Simulation summary

Formula, Space group, Case, Method, Result
chalcopyrite AgAlS2, I-42d, "Te substituting for S, 1 in 16", PBEsol, a-axis length 5.671 Å; lattice parameter c 10.53 Å; average distance from the dopant site to its 4 nearest neighbors 2.642 Å; change in average atomic volume 2.339 %
CaCu5-type lanthanum pentanickel, "P6/mmm, #191", "Mn_Ni (8-fold site), 1/30 substitution", PBEsol, a-axis length 4.929 Å; lattice parameter c 3.927 Å; average distance from the dopant site to its 8 nearest neighbors 2.434 Å; change in average atomic volume 0.536 %
ordered TaAs0.5P0.5, "P-6m2, #187", -, PBEsol, a-axis length 3.324 Å; lattice parameter c 6.780 Å
Pb4S2SeTe, Cm, "As substituting for S (site 2 of 2), 12.5% As", PBE, a-axis length 14.56 Å; b lattice parameter 4.377 Å; average distance from the dopant site to its 6 nearest neighbors 3.024 Å